Simulation summary

Formula & Symmetry & Method & Result \\
\hline
Ca$_{3}$InPd$_{8}$ & R3m, rhombohedral & r²SCAN & resistivity times mean free path along worst axis 26.4 ×10⁻¹⁶ Ω m² \\
AgBTi & P$\bar{3}$m1, trigonal & r²SCAN & absorption of a small sphere in water (400 to 700 nm) 20 μm²/μm³; absorption of a small sphere in water (700 to 1350 nm) 4.5 μm²/μm³ \\
FeNb$_{4}$Si & P4/mcc, tetragonal & r²SCAN & states at the Fermi level per eV per atom of its element (Nb 4d) 0.98; states at the Fermi level per eV per atom of its element (Fe 3d) 0.83; states at the Fermi level per eV per atom of its element (Si 3p) 0.099 \\
Ac$_{2}$S$_{6}$TlU & R3, rhombohedral & r2SCAN+rVV10 & electron density of states mass 8.0 m_e; effective density of conduction states at 300 K 5.7e+20 per cm³; distance to the next conduction band of its spin 0.00 eV; hole mass 1.7 m_e; hole density of states mass 1.8 m_e; effective density of valence states at 300 K 5.9e+19 per cm³ \\
FSSr & Cmce, orthorhombic & r²SCAN & elastic constant (C44) 49.3 GPa; elastic constant (C55) 25.4 GPa; elastic constant (C66) 24.2 GPa \\
CsRbPtF6 & P-31c & r2SCAN shifted to the HSE06 gap & refractive index at 589 nm (across c) 1.52; refractive index at 589 nm (along c) 1.50 \\
BaIn$_{5}$Ir & P4/mmm, tetragonal & r²SCAN & mean Bader basin volume (Ba) 25.1 Å³; mean Bader basin volume (Ir) 26.2 Å³; mean Bader basin volume (In) 26.0 Å³ \\
Ba$_{4}$CeO$_{12}$Pu$_{3}$ & Im$\bar{3}$m, cubic & HSE06 & theoretical band gap 3.09 eV \\
ILaN & C2/m, monoclinic & HSE06 & theoretical band gap 1.28 eV \\
CoLa$_{3}$Sn$_{7}$ & Amm2, orthorhombic & r²SCAN & states at Fermi level with spin-orbit coupling 0.40 per eV per atom \\
RhTe$_{6}$V$_{2}$ & C2/m, monoclinic & r2SCAN+rVV10 & nearest neighbours (V–Te) 2.56 Å; nearest neighbours (Rh–Te) 2.70 Å \\
Ag$_{3}$Na$_{2}$Zn & R$\bar{3}$m, rhombohedral & r²SCAN & colour CIELAB (L*) 93; colour CIELAB (a*) 0.00; colour CIELAB (b*) 1; colour CIELAB (C*) 1 \\